We ran DFT (PBEsol) on orthorhombic W3Ag2 (No. 69) (ε_biax = +2.4% in the (100) plane) and found that its calculated band gap is 0.00 eV.
We ran DFT (PBEsol) on tetragonal K2MgH4 (No. 139) (ε_biax = +2.4% in the (001) plane) and found that its energy relative to the unstrained cell is 3.011 meV/atom and its mean in-plane stress, positive in tension is 1.253 GPa.
When trigonal tungsten(IV) sulfide (No. 164) (at 3 gigapascals) is calculated with rev-vdW-DF2, the density of states within about 0.2 eV of the Fermi level is 0.376 states/eV per atom, the mean Fermi velocity is 4.543 10⁵ m/s and the enthalpy relative to the R3m structure is 288.1 meV/atom.
When tetragonal Ge3STe2 (No. 139) is calculated with MACE-MPA-0 (machine-learned potential), the bulk modulus is 53 GPa.
When tetragonal CdMnTe2 (No. 123) is calculated with DFT-LDA (remark: not the ground state), the bulk modulus is 62 GPa. Experimentally, Cd0.5Mn0.5Te (alloy, zincblende, F-43m) has a bulk modulus of 40 GPa (ultrasonic).
When Cd4SeTe3 (Pmm2) is calculated with SevenNet-0 (machine-learned potential), the energy relative to the Cm structure is -2.24 meV/atom.
We ran DFT (PBE) on γ-Nb4N3 (I4/mmm) (+1.5% biaxial strain in the (110) plane) and found that its strain normal to the (110) plane is -1.140 %.
We ran DFT (PBE) on hexagonal Ni7Al2Ga2 (No. 187) (ε_biax = -3% in the (0001) plane) and found that its lattice constant a is 3.889 Å, its lattice constant c is 10.02 Å, its density is 7.650 g/cm³, its mean distance to the nearest neighbour is 2.359 Å, its shortest distance from Ni to its first shell of neighbours is 2.245 Å and its longest distance from Ni to its first shell of neighbours is 2.680 Å.